Compound & Space group & System & Functional & Remark & Lu 4d core-level binding energy shift relative to substitutional Lu on the Hf site in charge state -1 [eV] \\
\hline
monoclinic hafnium oxide & P21/c, monoclinic & substitutional fluorine on the oxygen site paired with substitutional lutetium on the hafnium site (F_O–Lu_Hf), charge 0, on the O site with 3 Hf at 2.04 to 2.14 Å, atom: Lu with 6 O at 2.13 to 2.31 Å and 1 F at 2.22 Å, part of the defect & HSE06 ΔSCF on r2SCAN geometries & such values missed their lab check, which had only other elements & 0.56 \\